Simulation summary

formula; symmetry; case; theory; remark; result
native oxide of tungsten, modeled as amorphous WO3 with 4.1 OH per nm²; -; bis(cyclopentadienyl)ruthenium adsorbed, 1.46 nm² supercell; r²SCAN+rVV10; "not checked against measurements; one patch of a glass that a learned potential made"; molecular adsorption energy (negative if bound) -1.01 eV
free pair of neutral argon and titanium atoms; -; lowest electronic state found, classical scattering, repulsive part of the potential, Ar projectile on a stationary Ti target, lab-frame energy; scalar-relativistic r²SCAN; not checked against measurements; "−(1/N)(dE/dx)_n at E = 183 eV 315 eV Å²; −(1/N)(dE/dx)_n at E = 550 eV 535 eV Å²; −(1/N)(dE/dx)_n at E = 1835 eV 856 eV Å²; −(1/N)(dE/dx)_n at E = 5504 eV 1150 eV Å²"
single rhenium adatom on the hydrogen-terminated (111) surface of silicon (one hydrogen atom per top-layer atom); -; surface reaction allowed; PBEsol; "the same calculation in r2SCAN+rVV10 missed its lab check; it reacts with the surface, and a lower structure may well be missing"; atomic binding energy to the surface, referenced to the atom in vacuum (positive if bound) 5.92 eV
a-In-Zn-O (cation ratio In:Zn = 1:1); -; Zn atom (bonded to 4 O at 1.95 to 2.12 Å), non-defective cell, melt-quench realization 1; LAK on r²SCAN geometries; "such values missed their lab check; a learned potential made the glass; the sign means little, as η is near 1"; nuclear quadrupole coupling constant C_Q of ⁶⁷Zn 19.8 MHz
cleavage of the TiF2(OH)–OH bond in gas-phase TiF2(OH)2; -; -; CCSD(T)//ωB97X-D3(BJ); not checked against measurements; bond dissociation energy at 0 K 4.61 eV
relaxed-Si0.25Ge0.75(001)/SiO2 heterostructure; -; mean line of the regular Ge atoms inside the Si0.25Ge0.75 in a stack; r²SCAN ΔSCF on HSE06 geometries; "one small model of the interface; the alloy is an ordered stand-in"; E_B(Ge 2p, solid, from Si0.25Ge0.75 VBM) − E_B(Ge 2p, GeH4 gas, from E_vac) -7.57 eV
β-gallium oxide; C2/m; Cu at an interstitial site (Cu_i), q = +1, n_def = 1 × 10²⁰ cm⁻³, no scattering by free carriers; HSE06 (partly with r²SCAN force constants) + T-matrix and Boltzmann transport; "the same calculation in r2SCAN missed its lab check on dopants that give free carriers; the defect's scattering is probably a little low; the longest shear waves are probably too slow"; average rate of phonon scattering by defects at 1 THz from bond-stiffness changes alone 0.32 ns⁻¹
[Cr(NH3)(H2O)5]³⁺ + NH3 ⇌ [Cr(NH3)2(H2O)4]³⁺ + H2O in water; -; -; r²SCAN-D4/SMD//B3LYP-D4 with 12 explicit outer waters; "the same calculation in ωB97M-V/SMD missed its lab check; the method's mean absolute error on like measurements is 1.9 log units"; log10 of the stability constant at 25 °C 3.9
displacement of one H2O from [Al(HO2)(H2O)5]²⁺(aq) by HO2⁻(aq) to form [Al(HO2)2(H2O)4]⁺(aq); -; ligand, in any protonation state: peroxide; DLPNO-CCSD(T)/CBS//B3LYP-D4 plus ωB97M-V/SMD solvation with no outer waters; "the same calculation in ωB97M-V/SMD missed its lab check; the method's mean absolute error on like measurements is 9.5 log units"; log10 of the stability constant at 25 °C 17.1
h-BN-like GaN with 16.7% Yb substitution on the cation sublattice, layers constrained to be planar; -; fully relaxed, single Ga40Yb8N48 SQS; PBEsol; not checked against measurements; energy relative to the wurtzite-type (B4) structure 330.1 meV per formula unit
the gas-phase dissociative ionization e⁻ + TiClI → TiCl⁺ + I + 2 e⁻; -; -; B2GP-PLYP-D3(BJ)//ωB97X-D3(BJ); not checked against measurements; reaction threshold energy from thermochemistry at 0 K 10.66 eV
cubic ruthenium aluminide; Pm-3m; (110)[001] shear with a fixed superimposed hydrostatic pressure of 4 GPa, other stresses relaxed to their hydrostatic values, stress and strain in excess of the hydrostatic preload; PBEsol; -; "τ_true(γ = 1.4%) 1.99 GPa; τ_true(γ = 3.5%) 4.94 GPa; τ_true(γ = 7%) 9.56 GPa; τ_true(γ = 10.5%) 13.5 GPa; τ_true(γ = 14%) 16.6 GPa; τ_true(γ = 17.5%) 18.8 GPa"
gas-phase dissociative electron attachment e⁻ + ZnEt(NH2) → ZnEt + NH2⁻; -; -; ωB97M-V//ωB97X-D3(BJ); not checked against measurements; reaction threshold energy from thermochemistry at 0 K 2.92 eV
cuprite cuprous oxide; -; Na–H complex (Na_Cu–H_i), charge 0, C1 but nearly Cs symmetry, local vibrational mode: the 2nd highest of 3; RPBE at r²SCAN's lattice; -; harmonic frequency ω 729 cm^-1
reaction Rh(acac)(CO)2* → Rh(CO)2* + acac* on Rh(111) precovered with 10.2 O per nm²; -; 1.57 nm² cell, acac: acetylacetonate; rev-vdW-DF2; a lower path may have been missed; "d(Rh–O) at the transition state for the bond being cleaved 2.63 Å; modulus of the imaginary harmonic frequency of the transition structure on a rigid slab 33 cm^-1; net Bader charge of the adsorbate at the transition state 0.40 e; ΔZPE‡ (forward) -0.08 eV"
slip-type basal fault I2 on (0001) in a random hcp Ru0.667W0.333 alloy; -; no solute redistribution; PBEsol on r²SCAN geometries; the same calculation in r2SCAN missed its lab check; areal fault energy 302 mJ/m²
graphene-supported In_5 cluster; -; putative global minimum, unreacted with the surface; PBEsol; the same calculation in r2SCAN+rVV10 missed its lab check; "per-atom dissociation energy of the supported cluster into isolated adatoms 0.62 eV; dissociation energy for loss of one atom as an isolated adatom 1.06 eV; cohesive energy per atom of the adsorbed cluster, including its bonding to the surface, vs. free atoms (positive = bound) 1.58 eV; fragmentation energy into adsorbed clusters of 3 and 2 atoms 2.13 eV"
bare monoclinic ZrO2(-111) substrate; -; ordered monolayer of the amine C12H27N (R-NH2 → RNH2*, R = dodecyl), 2.25 molecules per square nanometre, with 1 in the computational cell; rev-vdW-DF2; "this kind of calculation missed its lab check; such tilts were far too large"; chain tilt angle from the surface normal 67 deg
clean molybdenum (110) surface; -; "tricarbonyl(trimethylenemethane)ruthenium adsorbed on a full inhibitor layer of ethanol (bound by EtOH → C2H5O* + ½ H2; 5.9 per nm²), less one molecule per cell,, 1.54 nm² supercell"; r²SCAN+rVV10; "it binds more strongly between the inhibitors; the reference layer relaxed to a lower form"; "shortest O–Mo distance between the molecule and the surface (O in the molecule, Mo in the surface) 2.45 Å; h(Ru) of the precursor above the uppermost heavy atom of the unperturbed layer 1.6 Å; adsorbate net charge from Bader analysis -0.19 e"
product-side complex on the gas-phase abstraction pathway from IrCl3 + H to IrCl2 + HCl; -; 2S + 1 = 4; ωB97M-V//ωB97X-D3(BJ); "not checked against measurements; strong spin-orbit coupling is left out"; H(298 K) − ΣH(free reactants, 298 K) -214.9 kJ mol⁻¹
amorphous In-Ga-Zn oxide (In:Ga:Zn = 2:1:2); -; "Zn atom (bonded to 4 O; 3.90 Å from the defect) at interstitial H (charge -1; as H on metal; nearest metals Zn at 1.8 Å, In at 1.8 Å, Zn at 3.0 Å, Ga at 3.0 Å and In at 3.0 Å)"; HSE06 on r²SCAN geometries; "such values missed their lab check; a learned potential made the glass; usually not the lowest form at this charge; includes a lasting rearrangement of the glass; the sign means little, as η is near 1"; nuclear quadrupole coupling constant C_Q of ⁶⁷Zn -17.6 MHz
bare CoSi2(111), ending in a Si-Co-Si trilayer; -; "surface Si atom (bonded to 3 Co and Si, and to Si of the adsorbate; level with the adsorbate-free surface's top heavy atom) beside intact adsorbed SiF2, coverage 0.91 per nm²"; RPBE ΔSCF on r²SCAN+rVV10 geometries; its lab check passed, but had no case like this; "binding energy E_b of the silicon 2p3/2 level with respect to the Fermi energy after calibration to one experimental line 98.89 eV; Si 2p3/2 relative binding energy (substrate line set to zero) -0.61 eV"
adsorbed CHC on the (111) surface of iridium; -; surface cell area 1.03 nm²; r²SCAN+rVV10//rev-vdW-DF2; "the surface itself rearranges; at best metastable in rev-vdW-DF2; a forced packing, past saturation"; ΔE_f per adsorbate at 9.7 nm^-2 vs. CH4(g) and H2(g), mean 3.94 eV
In2O3:Hf (Ia-3, 6.25% of In sites, [Hf] = 1.9×10²¹ cm⁻³); -; r2SCAN cell dimensions of the dopant-free crystal, periodic neutral dopants on 6-coordinate sites with O ligands, local point group 2, spin-orbit effects excluded; r2SCAN; "not checked against measurements; another form is close in energy, and other methods may prefer it"; Fermi energy measured from the bottom of the conduction band 1.593 eV
hydroxylated monoclinic HfO2(-111) with terminal and bridging OH densities of 2.3 and 2.3 nm⁻² respectively; -; band of the O-H stretch of OH bonded to Hf (one mode per cell) at the reacting site before the step O-H* + ZnEt2 → O-ZnEt* + C2H6, cell area 1.3 nm²; rev-vdW-DF2; not checked against measurements; out-of-plane IR intensity per cell 12 km/mol
F⁻-induced Si–O bond scission in the SiO2 model cluster Si(OH)F2-OSiH3 in water; -; explicit solvation by 2 further H2O, 1 mol dm⁻³ etchant, associative mechanism as an alternative to the lowest route found; LC-ωPBE-D3(BJ)/SMD//B3LYP-D4; this method missed its lab check; activation free energy at 25 °C (largest rise from the reactants or any earlier minimum) 69.7 kJ mol⁻¹
dissociation of adsorbed SiCl2 into SiCl* and Cl* on Si-terminated t-MoSi2(112) (tetragonal); -; -; rev-vdW-DF2; this method missed its lab check; "activation energy from the adsorbed reactant 0.29 eV; energy of the activated complex relative to the reactant in the gas phase -1.85 eV"
α-silicon nitride; -; Li at an interstitial site (Li_i), using elemental reference phases for the atomic chemical potentials; r²SCAN with HSE06 band edges; "a lower state may be missing; not checked against measurements"; "formation energy (E_F = E_g/2) -0.51 eV; energetically most favorable charge state, Fermi level halfway between VBM and CBM 1 e"
zinc-blende gallium arsenide; F-43m; interstitial Cl diffusion, path: the lowest for long-range travel, charge +1; PBEsol; -; activation barrier for hopping 1.20 eV
the gas-phase ion-pair formation e⁻ + AlCl(AsH3) → Al(AsH3)⁺ + Cl⁻ + e⁻; -; -; B2GP-PLYP-D3(BJ)//ωB97X-D3(BJ); not checked against measurements; reaction threshold energy from thermochemistry at 0 K 6.85 eV
H2O on OH-terminated 4H-SiC(0001), all top-layer Si dangling bonds capped by OH; -; molecularly adsorbed at 1.02 per nm²; r²SCAN+rVV10; "not checked against measurements; an idealized termination"; electronic adsorption energy ΔE_ads, exothermic negative -0.48 eV
adsorbate-free Ru(0001); -; Si atom (bonded to O and 3 C) of intact adsorbed SiMe3(OH), at a coverage of 0.99/nm²; r²SCAN on r²SCAN+rVV10 geometries; the hole is probably overscreened in this small cell; "Bader charge on Si in the core-hole state, including the charge of the hole 2.21 e; number of electrons gained by the adsorbate on core-hole formation from Bader analysis, which overestimates the charge transfer 0.36"